Within r²SCAN-D4//ωB97X-D3(BJ), gaseous SeOF3 (name: trifluorooxoselenium) (remark: this method's mean absolute error is over its lab check's limit) is found to have an adiabatic electron affinity of 4.87 eV.
Within B2GP-PLYP-D3(BJ)//ωB97X-D3(BJ), gaseous ZrI2 (name: zirconium diiodide) (remark: not checked against measurements; a ground state's spin is unsure) is found to have an adiabatic electron affinity of 1.59 eV.
gaseous Ta(OMe)3 (name: trimethoxotantalum) was studied in B2GP-PLYP-D3(BJ)//ωB97X-D3(BJ) (remark: not checked against measurements; spin-contaminated; the ion is at best metastable), where its adiabatic electron affinity equals -0.55 eV and its anion vertical detachment energy equals 0.37 eV.
Within CCSD(T)//ωB97X-D3(BJ), gaseous CF3Cl (name: chlorotrifluoromethane) (remark: not checked against measurements) is found to have an adiabatic electron affinity (the anion is much stretched) of 0.32 eV.
gaseous AlMe3 (name: trimethylaluminium (TMA)) was studied in CCSD(T)//ωB97X-D3(BJ) (remark: not checked against measurements; the ion is at best metastable), where its adiabatic electron affinity equals -0.03 eV and its anion vertical detachment energy equals 0.64 eV.
Within ωB97M-V//ωB97X-D3(BJ), gaseous C2F5Br (name: bromopentafluoroethane) (remark: not checked against measurements) is found to have an adiabatic electron affinity of 1.01 eV.
gaseous LaH(OH) (name: hydrido(hydroxo)lanthanum) was studied in ωB97M-V//ωB97X-D3(BJ) (remark: not checked against measurements), where its adiabatic electron affinity equals 0.65 eV.
Within ωB97M-V//ωB97X-D3(BJ), gaseous (CH3)2COH (remark: not checked against measurements; the ion is at best metastable) is found to have an adiabatic electron affinity of -0.10 eV.
gaseous Ir(MeCp)(cod) (name: (1,5-cyclooctadiene)(methylcyclopentadienyl)iridium) was studied in PBE0-D3(BJ)//ωB97X-D3(BJ) (remark: not checked against measurements; the ion is at best metastable), where its adiabatic electron affinity equals -0.72 eV and its anion vertical detachment energy equals 0.30 eV.
Within B2GP-PLYP-D3(BJ)//ωB97X-D3(BJ), gaseous SnMe3(NSi2H6) (name: (disilylamido)trimethyltin) (remark: not checked against measurements; the ion is at best metastable) is found to have an adiabatic electron affinity of -0.09 eV and an anion vertical detachment energy of 1.75 eV.
Within ωB97M-V//ωB97X-D3(BJ), gaseous SiH3NH (remark: not checked against measurements) is found to have an adiabatic electron affinity of 1.99 eV.
gaseous VCl2(SH) (name: dichloro(sulfanyl)vanadium) was studied in ωB97M-V//ωB97X-D3(BJ) (remark: not checked against measurements), where its adiabatic electron affinity equals 2.81 eV.